Calculated properties

Within DFT (r2SCAN), the neutral carbon self-interstitial in Ge7C [P3m1, No. 156] (C-rich limit, 32-atom supercell) is found to have a formation energy of 0.95 eV. A neutral missing arsenic atom in Al2PAs [R3m, No. 160] (28-atom simulation cell, with respect to the elemental phases) was studied in PET-OMat-S (machine-learned potential), where its formation energy equals 3.43 eV. A neutral missing nitrogen atom in germanium nitride [I-43d, No. 220] (Ge-rich limit, 28-atom supercell) was studied in DFT (PBEsol), where its formation energy equals 2.45 eV. A neutral As-on-Ta antisite (next to 2 As and 4 P) in Ta2AsP [Imm2] (36-atom cell, from the pure elements) was studied in r2SCAN+SOC (remark: doubtful: it includes the strain energy of another functional's geometry), where its formation energy equals 4.10 eV. A neutral missing magnesium atom (site 1 of 2) in Mg4ZnO5 [R-3m, No. 166] (40-atom simulation cell, with respect to the elemental phases) was studied in DFT (PBE), where its formation energy equals 8.05 eV. Within r2SCAN+rVV10, a neutral oxygen interstitial in PbCdSSe [R3m, No. 160] (28-atom simulation cell, with respect to the elemental phases) is found to have a formation energy of -0.47 eV. Within DFT-LDA, the neutral barium self-interstitial in cubic barium zirconate [Pm-3m, No. 221] (40-atom simulation cell, with respect to the elemental phases) (remark: doubtful: it includes the strain energy of another functional's geometry) is found to have a formation energy of 8.45 eV. A neutral B vacancy (3-fold site) in B2NP [P3m1] (36-atom cell, from the pure elements) was studied in revTPSS (remark: doubtful: it includes the strain energy of another functional's geometry), where its formation energy equals -0.22 eV. A neutral Pd vacancy in PdSeS [Pca21] (24-atom cell, from the pure elements) was studied in PET-OMat-S (machine-learned potential) (remark: doubtful: it includes the strain energy of another functional's geometry), where its formation energy equals 1.61 eV. Within MACE-MPA-0+D3(BJ) (machine-learned potential), a neutral missing oxygen atom (next to 2 Nb) in La3NbO7 [Cmcm, No. 63] (44-atom simulation cell, with respect to the elemental phases) is found to have a formation energy of 5.73 eV. Within MACE-MPA-0 (machine-learned potential), a neutral missing hafnium atom (site 2 of 4) in Hf8N5 [P-4m2, No. 115] (Hf-rich limit, 26-atom supercell) is found to have a formation energy of 2.80 eV. Within DFT (PBE), a neutral missing hafnium atom (site 3 of 3) in Hf3Zr4Sn [Pmm2, No. 25] (32-atom simulation cell, with respect to the elemental phases) is found to have a formation energy of 2.55 eV.